## (11-20) Y4N3 surface (space group #166), 6.9 Å thick film
DFT-HSE06 results
N(E) within ~0.2 eV of EF: 0.615 states/eV per atom

## Nb2CrMn (space group Fm-3m), (110) surface, 6.5 Å film
DFT (LDA) results
N(E) within ~0.2 eV of EF: 1.151 states/eV per atom
spin polarization near EF: -10.94 %
largest local spin magnetic moment μ_spin: 1.722 μ_B

## IrY2Ge, (010) slab, film thickness ~8 Å, plane indexed on the ordered lattice
rev-vdW-DF2 results
N(E) within ~0.2 eV of EF: 0.806 states/eV per atom

## Pd2Cr3, (110) slab, ~8 Å thick, outermost Cr replaced by Ta
vdW-DF-C09 results
N(E) within ~0.2 eV of EF: 1.121 states/eV per atom
spin polarization near EF: -4.33 %
largest local spin magnetic moment μ_spin: 0.464 μ_B

## UOs2 (space group P63/mmc), (10-10) surface, 9.3 Å film
DFT-PBEsol results
N(E) within ~0.2 eV of EF: 2.254 states/eV per atom

## (0 1 0) Sn2Pt surface (space group #14), 9.9 Å thick film
DFT-PBEsol results
remark: doubtful
N(E) within ~0.2 eV of EF: 0.487 states/eV per atom

## PtVTiSe6 (space group #8)
r2SCAN+D3(BJ) results
N(E) within ~0.2 eV of EF: 0.225 states/eV per atom
spin polarization near EF: 55.53 %
largest local spin magnetic moment μ_spin: 1.374 μ_B

## TiAgIn, (11-20) film, about 9 Å thick, with Au for the outermost Ag
DFT-PBEsol results
N(E) within ~0.2 eV of EF: 0.973 states/eV per atom

## Zr3Se, (110) slab, ~8 Å thick, outermost Zr replaced by Hf
DFT-r2SCAN results
N(E) within ~0.2 eV of EF: 1.083 states/eV per atom

## Pt3Cu4 (space group I4/mmm)
DFT-PBEsol results
N(E) within ~0.2 eV of EF: 0.643 states/eV per atom

## (1 0 0) IrHfCa surface (space group #129), 6.7 Å thick film
vdW-DF-C09 results
N(E) within ~0.2 eV of EF: 1.030 states/eV per atom

## Ga2Pd2ScY (space group #164)
DFT-r2SCAN results
N(E) within ~0.2 eV of EF: 0.532 states/eV per atom

## (11-20) Zn2Ca2SiGe surface (space group #187), 6.3 Å thick film
HSEsol results
N(E) within ~0.2 eV of EF: 0.221 states/eV per atom

## Ni3Ti3GeSi2 (space group #189)
DFT-r2SCAN results
N(E) within ~0.2 eV of EF: 0.557 states/eV per atom

## (0 0 1) BiInAg surface (space group #71), 11.7 Å thick film
vdW-DF3-opt1 results
remark: doubtful
N(E) within ~0.2 eV of EF: 0.575 states/eV per atom

## (1 0 0) PtCo2W surface (space group #119), 5.5 Å thick film
DFT-r2SCAN results
N(E) within ~0.2 eV of EF: 0.797 states/eV per atom
spin polarization near EF: -20.68 %
largest local spin magnetic moment μ_spin: 1.959 μ_B